[r²SCAN] Ba3Au2Zn2P4 (P-3m1, trigonal): shear modulus = 36.3 GPa, Young's modulus = 91.6 GPa, Poisson ratio = 0.26, density = 6.57 g/cm³, hydrostatic bulk modulus = 63.6 GPa, universal anisotropy index = 0.06